Computed values

Crystal, Case, Method, Remark, Result
[HfF5(H2O)2]- (solvent: water), "pentagonal bipyramidal, singlet", B3LYP-D4/C-PCM with no outer waters, -, shortest bond length from Hf to F 2.021 Å; longest bond length from Hf to F 2.056 Å; bond length from Hf to water 2.353 Å
"In-Ga-Zn oxide (amorphous, 1:3:6 metal atomic ratio)", "In atom (neighbours O at 2.06, 2.12, 2.14, 2.14 and 2.19 Å; nearest metal Zn at 3.13 Å; 2.67 Å from the defect) at an O vacancy (charge +2; the missing O was bonded to 2 In, 1 Ga and 1 Zn; nearest metals In at 2.0 Å, Zn at 2.2 Å, Ga at 2.3 Å, In at 2.7 Å and Zn at 3.3 Å)", HSE06 on r2SCAN geometries, "such values missed their lab check, which had only other elements; a learned potential made the glass; includes a lasting rearrangement of the glass; the sign means little, as η is near 1", quadrupole coupling C_Q of ¹¹⁵In -260 MHz; field-gradient asymmetry η 0.93
"Zn-doped m-Hf0.5Zr0.5O2 (P21/c), 3.12 cat% Zn, with 1.56% compensating O vacancies", "clamped to the polar phase's (111) plane at -2% biaxial strain, in its own lowest orientation, one quasi-random Zr16Hf15ZnO63 cell", r2SCAN+rVV10, the monoclinic phase is strongly distorted, volume per cation site 34.39 Å³; mean in-plane stress (positive if tensile) -2.1 GPa
pseudomorphic Re on V(110), -, r2SCAN+rVV10, -, lower principal misfit strain (positive if stretched) (against its own hcp (0001)) -11.7 %; higher principal misfit strain (positive if stretched) (against its own hcp (0001)) 8.1 %; biaxial misfit strain (positive if stretched) (against bcc (110) at the same volume per atom) -3.4 %